Computed values

SevenNet-l3i5 (machine-learned potential) predicts that a two-dimensional structure of ordered CrI2.5Br0.5 (remark: doubtful: the cell and its end members may not have kept one structure) has a ΔE_mix vs. isostructural 2D CrI3 and 2D CrBr3 of 6.351 meV per atom.

DFT (r2SCAN) predicts that a sheet of Cr2IBr5 (remark: doubtful: it includes the strain energy of another functional's geometry) has a ΔE_mix vs. isostructural 2D CrI3 and 2D CrBr3 of 4.690 meV per atom.